compound & symmetry & theory & result \\
\hline
Ta3TiC4 & Pm-3m & HSE06 & calculated band gap 0.00 eV \\
Cu2SiSe3 & Cmc21 & r²SCAN & effective mass of electrons 0.14 m0 \\